formula, case, functional, remark, result
a-SiO2 with 4.1 surface OH sites per nm², "band of the skeletal bend at CH bonded to two C (the 2nd highest in wavenumber of 3 such; one mode per cell) at the reacting site after the step O-H* + SiPh(OMe)3 → O-SiPh(OMe)2* + MeOH, cell area 1.5 nm²", PBEsol, "such values missed their lab check in r2SCAN+rVV10; one small patch, and a learned potential made the glass; the product may have lower forms", harmonic wavenumber 607 cm^-1
otherwise H-covered Si(001)-2×1, "band of the Ge-H stretch of GeH bonded to Ge and two Si (2 modes per cell) at the reacting site after the step Cl* + H* → HCl(g) (with one atom from each of two neighbouring top atoms that aren't dimerised (GeH-Cl and GeH-H); each site atom also has an outer H), 2.4 nm² cell", rev-vdW-DF2, the product may have lower forms, mean harmonic wavenumber weighted by IR intensity 1982 cm^-1